Task: estimate the r²SCAN result for Zn$_{7}$Ta$_{6}$ (R-3m) (relaxed using the r2SCAN functional).
Answer: ballistic conductance per unit area across the (0001) plane 0.292 ×10¹⁵ S/m², ballistic conductance per unit area across the (10-10) plane 0.216 ×10¹⁵ S/m², ballistic conductance per unit area across the (11-20) plane 0.215 ×10¹⁵ S/m² and ballistic conductance per unit area across the (10-11) plane 0.221 ×10¹⁵ S/m²